Task: estimate the transition-state theory on r2SCAN+rVV10 result for an isolated Cu adatom at an In-alloyed B-type step edge on Cu(111) (In in alternate edge sites) (remark: this method missed its lab check on barriers; the adatom is metastable, as it's lower once it enters or rearranges the surface; the added element's arrangement is assumed).
Answer: rate constant k(25 °C) per path for descent of the step by hopping 2500 s⁻¹, rate constant k(100 °C) per path for descent of the step by hopping 190000 s⁻¹, rate constant k(250 °C) per path for descent of the step by hopping 2.7e+07 s⁻¹ and rate constant k(400 °C) per path for descent of the step by hopping 4.2e+08 s⁻¹

Q: What does transition-state theory on RPBE with PBEsol's prefactor give for a single Ru adatom at an A step (with a square microfacet), with Ta in every third site of its edge, of Ru(0001) (remark: the same calculation in r2SCAN+rVV10 missed its lab check on barriers; the added element's arrangement is assumed)?
A: The rate constant k(25 °C) per path for descent of the step by hopping is 0.00033 s⁻¹, the rate constant k(100 °C) per path for descent of the step by hopping is 0.55 s⁻¹, the rate constant k(250 °C) per path for descent of the step by hopping is 2600 s⁻¹ and the rate constant k(400 °C) per path for descent of the step by hopping is 280000 s⁻¹.

Task: estimate the transition-state theory on RPBE with r2SCAN+rVV10's prefactor result for a single Ir adatom at an A step (with a square microfacet), with Sn in every second site of its edge, of Ir(111) (remark: the same calculation in r2SCAN+rVV10 missed its lab check on barriers; the adatom is metastable, as it's lower once it enters or rearranges the surface; the added element's arrangement is assumed).
Answer: rate constant k(25 °C) per path for descent of the step by hopping 0.0068 s⁻¹, rate constant k(100 °C) per path for descent of the step by hopping 6.0 s⁻¹, rate constant k(250 °C) per path for descent of the step by hopping 14000 s⁻¹ and rate constant k(400 °C) per path for descent of the step by hopping 990000 s⁻¹